DFT results

According to r²SCAN+rVV10, one Ag atom on free-standing monolayer 1T-HfS2 with one S vacancy in the upper face (remark: not checked against measurements) has a through-layer migration barrier for an atom landing on the upper face, relative to its landing site of 3.20 eV and a bottom-to-top penetration barrier (E_b) from the as-landed adsorbed state of 1.08 eV. According to RPBE on r²SCAN+rVV10 geometries, one Bi atom on free-standing monolayer 1T-PtSe2 with one Pt vacancy (remark: not checked against measurements) has a through-layer migration barrier for an atom landing on the upper face, relative to its landing site of 1.21 eV and a bottom-to-top penetration barrier (E_b) from the as-landed adsorbed state of 2.35 eV. At the r²SCAN+rVV10 level, one Cu atom on free-standing graphene with a divacancy whose 4 rim atoms each carry one H (remark: not checked against measurements) shows a barrier to cross the sheet from its landing position of 0.74 eV. According to HSE06+rVV10 on r²SCAN+rVV10 geometries, one Au atom on a substrate-free 1H-MoSe2 single layer with an isolated Se vacancy in the upper atomic plane of Se (remark: not checked against measurements) has a through-layer migration barrier for an atom landing on the upper face, relative to its landing site of 5.32 eV and a bottom-to-top penetration barrier (E_b) from the as-landed adsorbed state of 2.75 eV. According to rev-vdW-DF2 on r²SCAN+rVV10 geometries, K/1H-MoS2 free-standing monolayer with one S2 double vacancy, both S atoms of a column removed (one K atom) (remark: not checked against measurements) has a barrier to cross the sheet from its landing position of 7.59 eV. According to RPBE on r²SCAN+rVV10 geometries, one Sn atom on a suspended graphene membrane with a four-atom pore made by removing one C and the three atoms bonded to it (remark: not checked against measurements; a lower path may be missing; leaving the opening costs more) has a barrier to cross the sheet from its landing position of 2.11 eV. At the RPBE on r²SCAN+rVV10 geometries level, one Au atom on free-standing monolayer 1H-MoS2 with one S vacancy in the top face, under 6% biaxial tensile strain (remark: not checked against measurements; from below, a trap on the path costs more to leave; the highest hop lies on one face, not in the crossing; assumes that the spin changes freely; leaving the opening costs more) shows a through-layer migration barrier for an atom landing on the upper face, relative to its landing site of 2.53 eV and a bottom-to-top penetration barrier (E_b) from the as-landed adsorbed state of 0.76 eV. According to RPBE on r²SCAN+rVV10 geometries, a lone aluminum (Al) atom on free-standing monolayer h-BN with a six-atom vacancy (one ring) singly H-terminated at each of 6 rim atoms (remark: not checked against measurements) has a barrier to cross the sheet from its landing position of 0.91 eV. At the r²SCAN+rVV10 level, one Ag atom on free-standing monolayer 1H-WSe2 with two Se vacancies, one in each face and as close as they can be (remark: not checked against measurements) shows a barrier to cross the sheet from its landing position of 3.20 eV. According to RPBE on r²SCAN+rVV10 geometries, one Re atom on a free-standing pristine WS2 monolayer with the trigonal prismatic 1H structure (remark: not checked against measurements; a trap on the path costs more to leave; assumes that the spin changes freely) has a barrier to cross the sheet from its landing position of 2.61 eV. According to RPBE on r²SCAN+rVV10 geometries, isolated tantalum atom on a free-standing hexagonal BN monolayer with a single boron vacancy (remark: not checked against measurements; assumes that the spin changes freely; leaving the opening costs more) has a barrier to cross the sheet from its landing position of 1.47 eV. According to HSE06+rVV10 on r²SCAN+rVV10 geometries, single W atom on Se-deficient freestanding monolayer GaSe, one Se atom removed from the top surface (remark: not checked against measurements; a trap on the path costs more to leave; assumes that the spin changes freely; leaving the opening costs more) has a through-layer migration barrier for an atom landing on the upper face, relative to its landing site of 2.50 eV and a bottom-to-top penetration barrier (E_b) from the as-landed adsorbed state of 3.65 eV. At the rev-vdW-DF2 on r²SCAN+rVV10 geometries level, one Au atom on free-standing monolayer 1H-WSe2 with one Se vacancy in the upper face (remark: not checked against measurements) shows a through-layer migration barrier for an atom landing on the upper face, relative to its landing site of 5.44 eV and a bottom-to-top penetration barrier (E_b) from the as-landed adsorbed state of 3.50 eV. At the r²SCAN+rVV10 level, isolated magnesium atom on a free-standing hexagonal BN monolayer with a single nitrogen vacancy (remark: not checked against measurements) shows a through-layer migration barrier for an atom landing on the upper face, relative to its landing site of 3.08 eV and a bottom-to-top penetration barrier (E_b) from the as-landed adsorbed state of 3.08 eV. At the r²SCAN+rVV10 level, one indium atom on free-standing monolayer 1H-WSe2 with one tungsten vacancy (remark: not checked against measurements; a trap on the path costs more to leave; from below, a trap on the path costs more to leave; leaving the opening costs more) shows a through-layer migration barrier for an atom landing on the upper face, relative to its landing site of 0.19 eV and a bottom-to-top penetration barrier (E_b) from the as-landed adsorbed state of 0.19 eV. At the rev-vdW-DF2 on r²SCAN+rVV10 geometries level, Ga adatom on suspended single-layer 1H-MoS2 with a single Nb_Mo substitution (remark: not checked against measurements) shows a barrier to cross the sheet from its landing position of 6.41 eV.